Within r2SCAN with half a core hole, an O atom (neighbours Zn at 1.87 Å (which has 4 O), Ga at 1.90 Å (5 O), In at 2.12 Å (6 O)) in a-InGaZnO₄ cooled at a rate of 3 × 10¹² K/s (no defects, quench #3, broadening = 1 eV, energy calibrated to expt. ZnO peak) (remark: not checked against measurements; a learned potential made the glass) is found to have an O K-edge absorption cross section at the 1st of 4 peaks of 1.13 Mb, an oxygen K-edge photoabsorption cross section at peak 2 of 4 of 0.85 Mb, an O K-edge NEXAFS cross section at the 3rd of 4 maxima of 0.65 Mb and an O K-edge XAS peak cross-section (peak 4 of 4) of 0.58 Mb.